Simulation summary

Calculations on an ordered alloy with ruthenium at a site fraction x = 1/16 on the copper sublattice of copper (Fm-3m, No. 225) (neutral Im-3m Cu15Ru cell, [110] uniaxial tensile loading, all other stresses relaxed to zero) with RPBE (remark: not checked against measurements; earlier instabilities weren't tested) yield a tensile σ_ideal (first true-stress peak) of 4.45 GPa and an engineering strain at the peak of the tensile stress–strain curve of 7.5 %. Calculations on an ordered alloy with indium at a site fraction x = 1/16 on the molybdenum sublattice of molybdenum (Im-3m, No. 229) (neutral Mo15In supercell, space group Pm-3m, uniaxial tension along [100], transverse stresses relaxed) with RPBE (remark: not checked against measurements; earlier instabilities weren't tested) yield a tensile σ_ideal (first true-stress peak) of 20.3 GPa, an engineering strain at the peak of the tensile stress–strain curve of 11.2 % and an ideal tensile strength change (σ_alloy − σ_host)/σ_host of -26.0 %. Calculations on nickel monoaluminide (Pm-3m, No. 221) (under uniaxial tension along [221], all other stress components relaxed) with DFT (PBEsol) (remark: the same calculation in r2SCAN missed its lab check; in r2SCAN an instability sets in before the peak) yield a tensile σ_ideal (first true-stress peak) of 23.0 GPa.